First-principles data

* zinc-blende ZnS (space group F-43m), N on S's site, charge -1, Td symmetry: PBEsol at r2SCAN's lattice average N–Zn bond length (4 bonds of the defect N, 64-site supercell, single k-point) 1.958 Å